Simulation summary

According to r2SCAN with HSE06 band edges, the F-terminated diamond(111)/Fe interface (remark: this method failed its lab check) has a φ$_{Bn}$ of 0.25 eV and a φ$_{Bp}$ of 5.04 eV.

According to r2SCAN with hybrid band edges, an amorphous Al$_{2}$Si$_{2}$O$_{7}$/GaN gate stack (remark: a learned potential made the glass; this method failed a lab check: barrier for electrons) has an electron injection barrier of 3.718 eV.

According to a dielectric-dependent hybrid+SOC, AgTaO3/LaAl0.75Sc0.25O3 on SrTiO3(001) has a VBO (first layer − the second layer) of 0.585 eV, a theoretical band gap of the first layer of 3.285 eV and a theoretical band gap of the second layer of 6.115 eV.

According to r2SCAN+rVV10 with HSE06 band edges, Fm-3m MgSe(100) on P-3m1 SnSe2(0001) has a VBO (film − the substrate) of 0.82 eV and a CBO (film − the substrate) of 2.08 eV.

At the r2SCAN+rVV10 level, BiClTe on WSeTe shows an interfacial binding energy (E$_{b}$) of 14.08 meV Å⁻², an interlayer distance d of 3.843 Å and an interface dipole energy of 0.062 eV.

At the r2SCAN meta-GGA level, Cd in place of Al, Ga or In at the interface of In0.5Al0.5P on In0.5Ga0.5P(001) (1.55×10¹⁴ per cm²) shows a segregation energy from bulk In$_{0.5}$Ga$_{0.5}$P of 0.03 eV, a segregation energy from bulk In$_{0.5}$Al$_{0.5}$P of -0.11 eV and an E(dopant in In$_{0.5}$Al$_{0.5}$P) − E(dopant in In$_{0.5}$Ga$_{0.5}$P) of 0.14 eV.

At the r2SCAN+rVV10 with HSE06 band edges level, the P4mm PbTiO$_{3}$(100)/F$\bar{4}$3m ZnTe(110) interface shows a VBO (film − the substrate) of -1.09 eV and a CBO (film − the substrate) of -0.27 eV.

According to r2SCAN+rVV10, P$\bar{3}$m1 Ag$_{2}$BaS$_{2}$(10$\bar{1}$1) with a Pmc2$_{1}$ AlInN$_{2}$(110) [wurtzite (10-10)] overlayer has a work of interfacial separation of 1.10 J/m², a shortest film–substrate distance of 2.22 Å and an interface dipole potential of 0.90 eV.

At the r2SCAN+rVV10 level, TaB(111) (CrB type) with a Zn(0001) overlayer shows a work of separation (WoS) of 2.54 J/m², an interfacial work of adhesion (bounded above by 2γ of the metal) of 1.15 J/m², a Young contact angle θ$_{Y}$ of 0 degrees and an equilibrium interfacial distance d$_{0}$ of 1.93 Å.

At the HSE06 hybrid DFT level, fluorine interstitial at the interface between type-B NiSi$_{2}$(111) and Si(111) (1.95 x 10^14 cm^-2) (remark: another sort of site lies lower; an idealized interface; the same calculation in r2SCAN failed its lab check) shows a Schottky barrier height for electrons, φ$_{Bn}$ of 0.25 eV and a hole barrier height of 0.90 eV.

According to r2SCAN meta-GGA, the GaN(000$\bar{1}$)/TaC interface has a specific interface energy γ$_{i}$ of -0.21 J/m².

According to HSE06+SOC, AlAs0.3125Sb0.6875/In0.625Ga0.375As on InP(001) has a CBO (second layer − the first layer) of -0.966 eV, a VBO (first layer − the second layer) of 0.179 eV, a theoretical band gap of the first layer of 1.324 eV and a theoretical band gap of the second layer of 0.536 eV.

At the HSE06+SOC level, the In$_{0.3125}$Ga$_{0.6875}$As$_{0.8125}$Sb$_{0.1875}$/AlSb$_{0.4375}$As$_{0.5625}$ heterojunction, coherently strained to (001)-oriented InP shows a CBO (second layer − the first layer) of 0.731 eV, a VBO (first layer − the second layer) of 0.308 eV, a theoretical band gap of the first layer of 0.513 eV and a theoretical band gap of the second layer of 1.553 eV.

According to r2SCAN+rVV10 with HSE06 band edges, the I$\bar{4}$2d AgGaSe$_{2}$(103)/I$\bar{4}$2d AgGaS$_{2}$(103) interface (remark: not checked against measurements) has a VBO (film − the substrate) of 0.49 eV and a CBO (film − the substrate) of -0.39 eV.

According to r2SCAN+rVV10 with dielectric-dependent hybrid r2SCAN band edges, the P$\bar{4}$m2 InGaAs$_{2}$(112) [zincblende (110)]/I$\bar{4}$2d AgInS$_{2}$(110) interface, lattice match 2 (remark: not checked against measurements) has a VBO (film − the substrate) of 1.07 eV and a CBO (film − the substrate) of -0.10 eV.

According to r2SCAN+rVV10, ZrO$_{2}$(001) (baddeleyite structure) with a TiAl(101) overlayer has an equilibrium interfacial distance d$_{0}$ of 1.36 Å.

At the r2SCAN+rVV10 level, Fm$\bar{3}$m Mg$_{2}$Si(110) with an Im$\bar{3}$ IrSb$_{3}$(110) overlayer shows a shortest film–substrate distance of 2.36 Å.

At the r2SCAN+rVV10 level, Imm2 Cu2SnTe3(010) on P63/m Nb3S4(10-10) shows a work of interfacial separation of 1.05 J/m², a shortest film–substrate distance of 2.74 Å and a contact potential difference Φ(film) − Φ(substrate) of 0.58 eV.

At the HSE06+SOC level, the Ge$_{0.21875}$Si$_{0.78125}$/Si heterojunction, coherently strained to (001)-oriented Si$_{0.65625}$Ge$_{0.34375}$ shows a CBO (second layer − the first layer) of -0.181 eV, a VBO (first layer − the second layer) of 0.109 eV, a theoretical band gap of the first layer of 0.968 eV and a theoretical band gap of the second layer of 0.896 eV.

According to a dielectric-dependent hybrid+SOC, the AgNb$_{0.5}$Ta$_{0.5}$O$_{3}$/PbGeO$_{3}$ heterojunction, coherently strained to (001)-oriented PbGeO$_{3}$ has a VBO (first layer − the second layer) of 0.084 eV, a theoretical band gap of the first layer of 2.432 eV and a theoretical band gap of the second layer of 0.824 eV.

According to r2SCAN+rVV10, P6$_{3}$/mmc Tl(0001) with a Pbcn Mo$_{2}$C(101) overlayer has a work of interfacial separation of 2.19 J/m², a shortest film–substrate distance of 2.66 Å and a contact potential difference Φ(film) − Φ(substrate) of 0.40 eV.

At the HSE06+SOC level, the In0.625Al0.25Ga0.125As/Al0.4375In0.5625As heterojunction, coherently strained to (001)-oriented Al0.4375In0.5625As shows a CBO (second layer − the first layer) of 0.245 eV, a VBO (first layer − the second layer) of 0.122 eV, a theoretical band gap of the first layer of 0.919 eV and a theoretical band gap of the second layer of 1.286 eV.

At the r2SCAN+rVV10 with HSE06 band edges level, the F$\bar{4}$3m GaP(110)/F$\bar{4}$3m InAs(110) interface shows a VBO (film − the substrate) of -0.26 eV and a CBO (film − the substrate) of 1.66 eV.

At the r2SCAN+rVV10 level, I4/mmm Ca$_{4}$Sb$_{2}$O(001) with a Fm$\bar{3}$m Co$_{2}$MnSi(111) overlayer shows a shortest film–substrate distance of 2.60 Å and an interface dipole potential of 1.06 eV.

According to r2SCAN+rVV10 with HSE06 band edges, the P4/nmm SnO(001)/I4$_{1}$/a CaZnF$_{4}$(001) interface has a VBO (film − the substrate) of 5.91 eV and a CBO (film − the substrate) of -1.67 eV.

At the r2SCAN+rVV10 level, Fm$\bar{3}$m HfO$_{2}$(111) with an I4/mmm MoSi$_{2}$(001) overlayer shows a shortest film–substrate distance of 1.69 Å and an interface dipole potential of 0.43 eV.

At the r2SCAN+rVV10 level, Cmce P(010) with an Im$\bar{3}$m Nb(110) overlayer (remark: this method failed a lab check: work of separation) shows a work of interfacial separation of 2.97 J/m².

According to r2SCAN with HSE06 band edges, the diamond(111)/Ru interface (remark: this method failed its lab check) has a φ$_{Bn}$ of 4.35 eV and a φ$_{Bp}$ of 0.94 eV.

According to r2SCAN+rVV10 with HSE06 band edges, the F$\bar{4}$3m BP(110)/F$\bar{4}$3m YPtSb(110) interface has a VBO (film − the substrate) of -1.20 eV and a CBO (film − the substrate) of 0.10 eV.

According to r2SCAN with HSE06 band edges, the β-Ga$_{2}$O$_{3}$(010)/VIr interface (remark: this method failed its lab check) has a φ$_{Bn}$ of 0.31 eV and a φ$_{Bp}$ of 3.88 eV.

At the r2SCAN with HSE06 band edges level, amorphous SiO$_{2}$ covered by Pt$_{3}$Au (remark: a learned potential made the glass; doubtful) shows a φ$_{Bp}$ of 4.119 eV.

According to r2SCAN with hybrid band edges, amorphous Lu0.6Hf0.4O1.24N0.31 on Ge7Sn (remark: a learned potential made the glass; this method failed its lab check) has an electron injection barrier of 2.989 eV and a hole injection barrier of 1.572 eV.